Simulation summary

Task: estimate the r²SCAN result for Hg_Au (4-fold site) in Ba₂PdAu₃Zn₄ (P4̄m2) (substitution level 1/12).
Answer: density of electronic states g(E) within roughly 0.4 eV on either side of the Fermi level 0.463 states/eV per atom

Q: What does r²SCAN+SOC give for Cd_Zn in Zr₃IrRhAuZn₃ (P3) (substitution level 1/9)?
A: The density of electronic states g(E) within roughly 0.4 eV on either side of the Fermi level is 0.575 states/eV per atom.

Q: What does PBEsol give for a film, in (001) orientation, of Y₂PtSi (around 7 Å in thickness, indices relative to the ordered structure's axes)?
A: The work function Φ is 2.61 eV.

Task: estimate the HISS result for the (100) surface of MgAc2O4 (I4/mmm) (3.9 Å film).
Answer: computed Eg^dir 4.259 eV

Q: What does PBEsol give for a film, in (001) orientation, of HfCrP (thickness ≈ 8 Å)?
A: The a is 3.578 Å, the lattice constant b is 6.301 Å, the average distance from each atom to its closest neighbor is 2.454 Å and the vertical height h between the lowest and highest atoms is 6.089 Å.

Q: What does MS-B86bl give for Ba3SnCl2 (Immm)?
A: The density of electronic states g(E) within roughly 0.2 eV on either side of the Fermi level is 0.191 states/eV per atom.

Q: What does LDA give for Mg2Ag2BiSb (Imma) (remark: doubtful: it includes the strain energy of another functional's geometry)?
A: The alloy formation enthalpy from the P4/nmm parent compounds MgAgBi and MgAgSb is 5.168 meV per atom.

Q: What does HISS+SOC give for the (0 1 0) face of ordered InAs₀.₂Sb₀.₈ (Cm) (6.8-Å-thick slab)?
A: The computed band-gap energy is 0.85 eV.